Simulation summary

According to DFT (PBEsol), Sr2CdO3 in P-3m1 has a volume of 15.3 Å³ per atom.